First-principles data

ordered MoS1.5Te0.25Se0.25, two-dimensional (2D) nanosheet
functional: MACE-MPA-0 (machine-learned potential)
energy of mixing from Mo2S3Se and Mo2S3Te as such sheets: 0.371 meV/atom